Simulation summary

According to rev-vdW-DF2, the MoH adsorbate on a Mo/Si-terminated (110) slab of tetragonal MoSi2 has a total net Bader charge summed over the adsorbate atoms of -0.41 e, an adsorption-induced work function change at a coverage of one adsorbate per 1.25 nm² of -0.25 eV and a highest adsorbate normal-mode frequency (harmonic approximation) of 1293 cm^-1.

According to rev-vdW-DF2, cyclo[CH(SiI2)CHCHCHCH] adsorbate on the Si/Ti-terminated (131) surface of C54-phase TiSi2 (axis setting a < b < c) (remark: some starts fell apart, so it may be short-lived) has a total net Bader charge summed over the adsorbate atoms of -1.56 e, an adsorption-induced work function change at a coverage of one adsorbate per 1.11 nm² of 0.14 eV and a highest adsorbate normal-mode frequency (harmonic approximation) of 3111 cm^-1.

According to rev-vdW-DF2, RuH2(PF3)4* on O-precovered Ru(0001), 7.5 O nm⁻² (lateral cell area: 1.59 nm²) (remark: an adsorbed state may be short-lived; it may split as it lands) has a total net Bader charge summed over the adsorbate atoms of -0.33 e, a ΔΦ_ads of -0.39 eV and a highest adsorbate normal-mode frequency (harmonic approximation) of 1305 cm^-1.

At the rev-vdW-DF2 level, CHCHC* on O-precovered Ir(211), 5.5 O nm⁻² (lateral cell area: 1.09 nm²) shows a total net Bader charge summed over the adsorbate atoms of -0.36 e, a ΔΦ_ads of -0.31 eV and a highest adsorbate normal-mode frequency (harmonic approximation) of 3052 cm^-1.

At the rev-vdW-DF2 level, Ta(CH3)3Cl2/TaSi2(10-12) (Si termination, N(CH3)2 precoverage 3.9 nm⁻²) (lateral cell area: 1.53 nm²) shows a total net Bader charge summed over the adsorbate atoms of -0.08 e, a ΔΦ_ads of 0.24 eV and a highest adsorbate normal-mode frequency (harmonic approximation) of 3035 cm^-1.

According to rev-vdW-DF2, CH2CHCO adsorbed on Ni(111) has a total net Bader charge summed over the adsorbate atoms of -0.68 e, an adsorption-induced work function change at a coverage of one adsorbate per 0.85 nm² of -0.39 eV and a highest adsorbate normal-mode frequency (harmonic approximation) of 3031 cm^-1.

At the r2SCAN+rVV10 level, Zr(NMe2)4 adsorbed on bare GaAs(110) (coverage 0.74 per nm², intact) shows a q_ads (Bader, net) of 0.11 e and a vacuum energy level shift on adsorption of -1.35 eV.

At the r2SCAN+rVV10 level, ZrCl4 on (2×2)-reconstructed InP(100) with one H per surface P dimer (molecular adsorption, coverage 0.72 nm⁻²) shows a q_ads (Bader, net) of -0.26 e and a vacuum energy level shift on adsorption of 0.61 eV.

According to rev-vdW-DF2, RuF5 adsorbed on Ru/Si-terminated CsCl-type RuSi(110) precovered with 10.3 H per nm² (lateral cell area: 0.97 nm²) (remark: the layer rearranges into a higher form than its reference, and a lower one may exist; it may split as it lands) has a total net Bader charge summed over the adsorbate atoms of -2.67 e, a ΔΦ_ads of 0.95 eV and a highest adsorbate normal-mode frequency (harmonic approximation) of 586 cm^-1.

At the rev-vdW-DF2 level, CH3* on I-precovered Mo(321), 6.3 I nm⁻² (lateral cell area: 1.11 nm²) shows a total net Bader charge summed over the adsorbate atoms of -0.45 e, a ΔΦ_ads of 0.11 eV and a highest adsorbate normal-mode frequency (harmonic approximation) of 3017 cm^-1.

According to r2SCAN+rVV10, NMe3 adsorbed on bare monoclinic HfO2(-111) (molecular adsorption, coverage 0.76 nm⁻²) has a q_ads (Bader, net) of 0.06 e and a vacuum energy level shift on adsorption of -0.74 eV.

According to r2SCAN+rVV10, CoCp(CO)2 adsorbed on a free monolayer of h-BN (molecular adsorption, coverage 0.74 nm⁻²) has a q_ads (Bader, net) of -0.01 e and a vacuum energy level shift on adsorption of -0.30 eV.

According to r2SCAN+rVV10, H2 on clean Cu(100) (molecular adsorption, coverage 0.99 nm⁻²) has a q_ads (Bader, net) of -0.01 e and a change in work function on adsorption (ΔΦ) of -0.23 eV.

At the rev-vdW-DF2 level, Al(N(CH3)2)Cp adsorbed on Al/Cu-terminated η2-CuAl(001) (axes b < c < a) shows a total net Bader charge summed over the adsorbate atoms of -0.01 e, an adsorption-induced work function change at a coverage of one adsorbate per 1.23 nm² of -0.26 eV and a highest adsorbate normal-mode frequency (harmonic approximation) of 3137 cm^-1.

According to rev-vdW-DF2, CoCp(CO)2 adsorbed on Co/Si-terminated CoSi(100) precovered with 15.4 H per nm² (1.56 nm² cell) has a total net Bader charge summed over the adsorbate atoms of -0.14 e, a ΔΦ_ads of -0.48 eV and a highest adsorbate normal-mode frequency (harmonic approximation) of 3156 cm^-1.

At the rev-vdW-DF2 level, RuO(OH) adsorbed on Al/Ru-terminated RuAl(110) shows a total net Bader charge summed over the adsorbate atoms of -1.87 e, an adsorption-induced work function change at a coverage of one adsorbate per 1.01 nm² of -0.27 eV and a highest adsorbate normal-mode frequency (harmonic approximation) of 3633 cm^-1.

At the r2SCAN+rVV10 level, HBr on clean Re(0001) (molecular adsorption, coverage 0.95 nm⁻²) (remark: at best metastable, as a reacted form is lower in r2SCAN+rVV10) shows a q_ads (Bader, net) of 0.04 e and a change in work function on adsorption (ΔΦ) of -0.54 eV.

According to rev-vdW-DF2, atomically adsorbed hydrogen on Cl-covered Al3Ta(110) (Al-terminated, initial Cl coverage 8.6 per nm²) (lateral cell area: 1.4 nm²) (remark: the surface itself rearranges; the layer rearranges into a lower form than its reference; the layer has a lower arrangement that the search missed; may include a further rebuilding of the surface) has a total net Bader charge summed over the adsorbate atoms of -0.76 e, a ΔΦ_ads of -0.09 eV and a highest adsorbate normal-mode frequency (harmonic approximation) of 1592 cm^-1.

According to r2SCAN+rVV10, Pt(MeCp)Me3 adsorbed on hydroxylated bixbyite In2O3(111), with 3.4 bridging OH per nm² (molecular adsorption, coverage 0.56 nm⁻²) has a q_ads (Bader, net) of 0.02 e and a vacuum energy level shift on adsorption of 0.17 eV.

According to rev-vdW-DF2, NiCl2 on Ni-terminated δ-Ni2Si(100) (b < a < c setting) with 9.6 O nm⁻² preadsorbed (lateral cell area: 1.05 nm²) (remark: the surface itself rearranges; an adsorbed state may be short-lived; it may split as it lands; the layer has a lower arrangement that the search missed; may include a further rebuilding of the surface) has a total net Bader charge summed over the adsorbate atoms of -0.76 e, a ΔΦ_ads of -0.09 eV and a highest adsorbate normal-mode frequency (harmonic approximation) of 307 cm^-1.

According to rev-vdW-DF2, CH3O adsorbed on Rh(211) precovered with 5.6 Cl per nm² (1.07 nm² cell) has a total net Bader charge summed over the adsorbate atoms of -0.35 e, a ΔΦ_ads of -0.32 eV and a highest adsorbate normal-mode frequency (harmonic approximation) of 3000 cm^-1.

According to rev-vdW-DF2, a SiH3CH3 adsorbate on Si-terminated NbSi2(10-12) bearing 16.9 Nb atoms nm⁻² (lateral cell area: 1.53 nm²) (remark: an adsorbed state may be short-lived; it may split as it lands; the layer has a lower arrangement that the search missed; the layer is metastable) has a total net Bader charge summed over the adsorbate atoms of -0.89 e, a ΔΦ_ads of -0.09 eV and a highest adsorbate normal-mode frequency (harmonic approximation) of 3032 cm^-1.

According to r2SCAN+rVV10, octafluorocyclobutane adsorbed on bare GaN(10-10) (molecular adsorption, coverage 1.01 nm⁻²) has a q_ads (Bader, net) of -0.06 e and a vacuum energy level shift on adsorption of -0.13 eV.

According to rev-vdW-DF2, H adatom on Si-terminated IrSi(011) (axes b < a < c) at an I precoverage of 8.9 nm⁻² (lateral cell area: 1.57 nm²) has a total net Bader charge summed over the adsorbate atoms of -0.05 e, a ΔΦ_ads of -0.02 eV and a highest adsorbate normal-mode frequency (harmonic approximation) of 2141 cm^-1.

According to r2SCAN+rVV10, CF4 adsorbed on bare hexagonal La2O3(0001) (coverage 0.83 per nm², intact) has a q_ads (Bader, net) of -0.03 e and a vacuum energy level shift on adsorption of -0.10 eV.

According to r2SCAN+rVV10, Si2Cl6/In0.5Ga0.5As(110), clean surface (molecular adsorption, coverage 0.69 nm⁻²) (remark: the alloy is an ordered stand-in; at best metastable, as a reacted form is lower in r2SCAN+rVV10) has a q_ads (Bader, net) of -0.40 e and a vacuum energy level shift on adsorption of 0.26 eV.

At the r2SCAN+rVV10 level, AsH3 adsorbed on bare β-Si3N4(0001) (coverage 0.67 per nm², intact) (remark: the surface is metastable, as it has a lower form; at best metastable, as a reacted form is lower in r2SCAN+rVV10) shows a q_ads (Bader, net) of 0.11 e and a vacuum energy level shift on adsorption of -0.66 eV.

At the rev-vdW-DF2 level, ScCl3 adsorbed on the C2H5-precovered (5.2 nm⁻²), Al/Sc-terminated Al3Sc(111) surface (lateral cell area: 1.16 nm²) shows a total net Bader charge summed over the adsorbate atoms of -0.14 e, a ΔΦ_ads of 1.44 eV and a highest adsorbate normal-mode frequency (harmonic approximation) of 426 cm^-1.

According to rev-vdW-DF2, TiCpCl3 adsorbed on Al-terminated γ-TiAl(110) precovered with 7.3 CH3 per nm² (1.37 nm² cell) (remark: the surface itself rearranges; the layer rearranges into a lower form than its reference) has a total net Bader charge summed over the adsorbate atoms of -0.72 e, a ΔΦ_ads of -0.44 eV and a highest adsorbate normal-mode frequency (harmonic approximation) of 3162 cm^-1.

According to r2SCAN+rVV10, PH3 adsorbed on bare amorphous Al2O3 (coverage 0.90 per nm², intact) (remark: one small patch, and a learned potential made the glass) has a q_ads (Bader, net) of 0.04 e and a vacuum energy level shift on adsorption of -0.86 eV.

According to rev-vdW-DF2, Mo(PF3)/β-Mo2N(001) (mixed Mo/N termination) has a total net Bader charge summed over the adsorbate atoms of -0.48 e and an adsorption-induced work function change at a coverage of one adsorbate per 1.08 nm² of 0.15 eV.

According to r2SCAN+rVV10, pyrrole adsorbed on bare monoclinic ZrO2(-111) (molecular adsorption, coverage 0.75 nm⁻²) has a q_ads (Bader, net) of 0.06 e and a vacuum energy level shift on adsorption of -0.29 eV.